Simulation summary

Ag<sub>5</sub>Cu<sub>2</sub>Au (P1) by MACE-MPA-0 (machine-learned potential) -> volume per atom 16.6 Å^3/atom
Ti4CoCu8Al3 (P4/mmm) by PBEsol+SOC -> net spin moment 0.23 μB/atom
Hf<sub>2</sub>C (P-3m1) by vdW-DF3-opt2 -> volume per atom 16.2 Å^3/atom
AlWMo<sub>2</sub>Co<sub>12</sub> (P-6m2) by PET-OMat-S (machine-learned potential) -> lowest zone-center optical phonon frequency (negative if imaginary) 105.5 1/cm